Simulation summary

[r²SCAN+rVV10 with HSE06 band edges] F-43m ZnS(111)A on P-3m1 La2O3(0001): band offset VBM(ZnS) − VBM(La₂O₃) = 1.41 eV, band offset CBM(ZnS) − CBM(La₂O₃) = -0.465 eV
[r²SCAN+rVV10 with HSE06 band edges] Ba₂ZrO₄(001) [I4/mmm]/BaTiO₃(110) [P4mm] heterojunction, coincidence cell 3: band offset VBM(Ba₂ZrO₄) − VBM(BaTiO₃) = 1.36 eV, band offset CBM(Ba₂ZrO₄) − CBM(BaTiO₃) = 2.69 eV
[r²SCAN+rVV10 with HSE06 band edges] KZnF₃(100) [Pm3̄m]/CsPbBr₃(100) [Pm3̄m] heterojunction: band offset VBM(KZnF₃) − VBM(CsPbBr₃) = -3.82 eV, band offset CBM(KZnF₃) − CBM(CsPbBr₃) = 1.53 eV
[r²SCAN+rVV10 with HSE06 band edges] NaF(100) [Fm3̄m]/GdNbO₄(110) [C2/c] heterojunction (remark: 4f levels left out): band offset VBM(NaF) − VBM(GdNbO₄) = -2.90 eV, band offset CBM(NaF) − CBM(GdNbO₄) = 0.746 eV